Calculations on ZnAuF5 (space group P-1) with r²SCAN yield a vibrational Helmholtz free energy at 50 K of 49 meV per atom, a vibrational Helmholtz free energy at 100 K of 45 meV per atom, a vibrational Helmholtz free energy at 200 K of 30 meV per atom, a vibrational Helmholtz free energy at 298 K of 6 meV per atom, a vibrational Helmholtz free energy at 600 K of -108 meV per atom and a vibrational Helmholtz free energy at 1000 K of -317 meV per atom.
Calculations on K2PbO3 (space group Pnma) with r²SCAN yield a vibrational Helmholtz free energy at 50 K of 43 meV per atom, a vibrational Helmholtz free energy at 100 K of 39 meV per atom, a vibrational Helmholtz free energy at 200 K of 22 meV per atom, a vibrational Helmholtz free energy at 298 K of -5 meV per atom, a vibrational Helmholtz free energy at 600 K of -126 meV per atom and a vibrational Helmholtz free energy at 1000 K of -346 meV per atom.
Calculations on Ga₆Mn₅ (space group C2/m, #12) with r²SCAN yield a vibrational Helmholtz free energy at 50 K of 30 meV per atom, a vibrational Helmholtz free energy at 100 K of 26 meV per atom, a vibrational Helmholtz free energy at 200 K of 8 meV per atom, a vibrational Helmholtz free energy at 298 K of -21 meV per atom, a vibrational Helmholtz free energy at 600 K of -155 meV per atom and a vibrational Helmholtz free energy at 1000 K of -391 meV per atom.
Calculations on NbS₂F₂ (space group P1̄, #2) with r²SCAN+rVV10 yield a vibrational Helmholtz free energy at 50 K of 55 meV per atom, a vibrational Helmholtz free energy at 100 K of 53 meV per atom, a vibrational Helmholtz free energy at 200 K of 43 meV per atom, a vibrational Helmholtz free energy at 298 K of 25 meV per atom, a vibrational Helmholtz free energy at 600 K of -70 meV per atom and a vibrational Helmholtz free energy at 1000 K of -254 meV per atom.
With r²SCAN+rVV10, we obtain for tantalum oxytribromide (TaOBr₃) (space group C2/m, #12) a vibrational Helmholtz free energy at 50 K of 34 meV per atom, a vibrational Helmholtz free energy at 100 K of 28 meV per atom, a vibrational Helmholtz free energy at 200 K of 5 meV per atom, a vibrational Helmholtz free energy at 298 K of -29 meV per atom, a vibrational Helmholtz free energy at 600 K of -174 meV per atom and a vibrational Helmholtz free energy at 1000 K of -424 meV per atom.
With r²SCAN, we obtain for WBa₂O₅ (space group Pnma, #62) a vibrational Helmholtz free energy at 50 K of 56 meV per atom, a vibrational Helmholtz free energy at 100 K of 52 meV per atom, a vibrational Helmholtz free energy at 200 K of 38 meV per atom, a vibrational Helmholtz free energy at 298 K of 15 meV per atom, a vibrational Helmholtz free energy at 600 K of -93 meV per atom and a vibrational Helmholtz free energy at 1000 K of -292 meV per atom.
Calculations on RbLiCl2 (space group Cmcm) with r²SCAN+rVV10 yield a vibrational Helmholtz free energy at 50 K of 30 meV per atom, a vibrational Helmholtz free energy at 100 K of 25 meV per atom, a vibrational Helmholtz free energy at 200 K of 2 meV per atom, a vibrational Helmholtz free energy at 298 K of -32 meV per atom, a vibrational Helmholtz free energy at 600 K of -177 meV per atom and a vibrational Helmholtz free energy at 1000 K of -429 meV per atom.
With r²SCAN+U, we obtain for Mn₃SiS₂F₆ (space group C2, #5) a vibrational Helmholtz free energy at 50 K of 56 meV per atom, a vibrational Helmholtz free energy at 100 K of 53 meV per atom, a vibrational Helmholtz free energy at 200 K of 41 meV per atom, a vibrational Helmholtz free energy at 298 K of 20 meV per atom, a vibrational Helmholtz free energy at 600 K of -82 meV per atom and a vibrational Helmholtz free energy at 1000 K of -274 meV per atom.
With r²SCAN, we obtain for AlCdNaF₆ (space group Pnma, #62) a vibrational Helmholtz free energy at 50 K of 54 meV per atom, a vibrational Helmholtz free energy at 100 K of 52 meV per atom, a vibrational Helmholtz free energy at 200 K of 41 meV per atom, a vibrational Helmholtz free energy at 298 K of 21 meV per atom, a vibrational Helmholtz free energy at 600 K of -79 meV per atom and a vibrational Helmholtz free energy at 1000 K of -269 meV per atom.
With r²SCAN, we obtain for AgRuS₂O₈ (space group C2/m, #12) a vibrational Helmholtz free energy at 50 K of 88 meV per atom, a vibrational Helmholtz free energy at 100 K of 86 meV per atom, a vibrational Helmholtz free energy at 200 K of 76 meV per atom, a vibrational Helmholtz free energy at 298 K of 59 meV per atom, a vibrational Helmholtz free energy at 600 K of -24 meV per atom and a vibrational Helmholtz free energy at 1000 K of -185 meV per atom.
With r²SCAN, we obtain for Ni₂Zr₄N (space group Fd3̄m, #227) a vibrational Helmholtz free energy at 50 K of 38 meV per atom, a vibrational Helmholtz free energy at 100 K of 35 meV per atom, a vibrational Helmholtz free energy at 200 K of 18 meV per atom, a vibrational Helmholtz free energy at 298 K of -9 meV per atom, a vibrational Helmholtz free energy at 600 K of -134 meV per atom and a vibrational Helmholtz free energy at 1000 K of -358 meV per atom.
Calculations on FeCoMg₁₄O₁₆ (space group P4/mmm, #123) with r²SCAN+U yield a vibrational Helmholtz free energy at 50 K of 72 meV per atom, a vibrational Helmholtz free energy at 100 K of 71 meV per atom, a vibrational Helmholtz free energy at 200 K of 67 meV per atom, a vibrational Helmholtz free energy at 298 K of 55 meV per atom, a vibrational Helmholtz free energy at 600 K of -15 meV per atom and a vibrational Helmholtz free energy at 1000 K of -164 meV per atom.
With r²SCAN, we obtain for AgHf₂ (space group I4/mmm, #139) a vibrational Helmholtz free energy at 50 K of 20 meV per atom, a vibrational Helmholtz free energy at 100 K of 14 meV per atom, a vibrational Helmholtz free energy at 200 K of -13 meV per atom, a vibrational Helmholtz free energy at 298 K of -51 meV per atom, a vibrational Helmholtz free energy at 600 K of -213 meV per atom and a vibrational Helmholtz free energy at 1000 K of -487 meV per atom.
Calculations on MgUB2O7 (space group Pbcm) with r²SCAN yield a vibrational Helmholtz free energy at 50 K of 95 meV per atom, a vibrational Helmholtz free energy at 100 K of 94 meV per atom, a vibrational Helmholtz free energy at 200 K of 85 meV per atom, a vibrational Helmholtz free energy at 298 K of 71 meV per atom, a vibrational Helmholtz free energy at 600 K of -5 meV per atom and a vibrational Helmholtz free energy at 1000 K of -156 meV per atom.
Calculations on half-Heusler CoHfSb with r²SCAN yield a vibrational Helmholtz free energy at 50 K of 32 meV per atom, a vibrational Helmholtz free energy at 100 K of 29 meV per atom, a vibrational Helmholtz free energy at 200 K of 12 meV per atom, a vibrational Helmholtz free energy at 298 K of -16 meV per atom, a vibrational Helmholtz free energy at 600 K of -145 meV per atom and a vibrational Helmholtz free energy at 1000 K of -376 meV per atom.
Calculations on A15 trichromium silicide with r²SCAN yield a vibrational Helmholtz free energy at 50 K of 53 meV per atom, a vibrational Helmholtz free energy at 100 K of 53 meV per atom, a vibrational Helmholtz free energy at 200 K of 45 meV per atom, a vibrational Helmholtz free energy at 298 K of 28 meV per atom, a vibrational Helmholtz free energy at 600 K of -61 meV per atom and a vibrational Helmholtz free energy at 1000 K of -237 meV per atom.
Calculations on MgTiIrAl (space group F-43m) with r²SCAN yield a vibrational Helmholtz free energy at 50 K of 44 meV per atom, a vibrational Helmholtz free energy at 100 K of 42 meV per atom, a vibrational Helmholtz free energy at 200 K of 29 meV per atom, a vibrational Helmholtz free energy at 298 K of 7 meV per atom, a vibrational Helmholtz free energy at 600 K of -102 meV per atom and a vibrational Helmholtz free energy at 1000 K of -304 meV per atom.
With r²SCAN+rVV10, we obtain for Bi3ScS6 (space group R-3) a vibrational Helmholtz free energy at 50 K of 30 meV per atom, a vibrational Helmholtz free energy at 100 K of 24 meV per atom, a vibrational Helmholtz free energy at 200 K of 2 meV per atom, a vibrational Helmholtz free energy at 298 K of -30 meV per atom, a vibrational Helmholtz free energy at 600 K of -173 meV per atom and a vibrational Helmholtz free energy at 1000 K of -422 meV per atom.
Calculations on PtCaGeO₆ (space group P3̄1c, #163) with r²SCAN yield a vibrational Helmholtz free energy at 50 K of 70 meV per atom, a vibrational Helmholtz free energy at 100 K of 68 meV per atom, a vibrational Helmholtz free energy at 200 K of 60 meV per atom, a vibrational Helmholtz free energy at 298 K of 45 meV per atom, a vibrational Helmholtz free energy at 600 K of -37 meV per atom and a vibrational Helmholtz free energy at 1000 K of -201 meV per atom.
Calculations on In₃O₃N (space group R3̄m, #166) with r²SCAN yield a vibrational Helmholtz free energy at 50 K of 60 meV per atom, a vibrational Helmholtz free energy at 100 K of 58 meV per atom, a vibrational Helmholtz free energy at 200 K of 47 meV per atom, a vibrational Helmholtz free energy at 298 K of 29 meV per atom, a vibrational Helmholtz free energy at 600 K of -65 meV per atom and a vibrational Helmholtz free energy at 1000 K of -245 meV per atom.
Calculations on half-Heusler BiNiMg (space group F4̄3m, #216) with r²SCAN yield a vibrational Helmholtz free energy at 50 K of 28 meV per atom, a vibrational Helmholtz free energy at 100 K of 23 meV per atom, a vibrational Helmholtz free energy at 200 K of 2 meV per atom, a vibrational Helmholtz free energy at 298 K of -30 meV per atom, a vibrational Helmholtz free energy at 600 K of -172 meV per atom and a vibrational Helmholtz free energy at 1000 K of -420 meV per atom.
With r²SCAN+U, we obtain for Ni₂CsF₆ (space group Fd3̄m, #227) a vibrational Helmholtz free energy at 50 K of 45 meV per atom, a vibrational Helmholtz free energy at 100 K of 42 meV per atom, a vibrational Helmholtz free energy at 200 K of 27 meV per atom, a vibrational Helmholtz free energy at 298 K of 3 meV per atom, a vibrational Helmholtz free energy at 600 K of -112 meV per atom and a vibrational Helmholtz free energy at 1000 K of -322 meV per atom.
Calculations on GaPdY (space group Pnma, #62) with r²SCAN yield a vibrational Helmholtz free energy at 50 K of 23 meV per atom, a vibrational Helmholtz free energy at 100 K of 18 meV per atom, a vibrational Helmholtz free energy at 200 K of -6 meV per atom, a vibrational Helmholtz free energy at 298 K of -41 meV per atom, a vibrational Helmholtz free energy at 600 K of -193 meV per atom and a vibrational Helmholtz free energy at 1000 K of -454 meV per atom.
With r²SCAN, we obtain for SnNa₅P₃ (space group P2₁/c, #14) a vibrational Helmholtz free energy at 50 K of 31 meV per atom, a vibrational Helmholtz free energy at 100 K of 27 meV per atom, a vibrational Helmholtz free energy at 200 K of 8 meV per atom, a vibrational Helmholtz free energy at 298 K of -22 meV per atom, a vibrational Helmholtz free energy at 600 K of -157 meV per atom and a vibrational Helmholtz free energy at 1000 K of -395 meV per atom.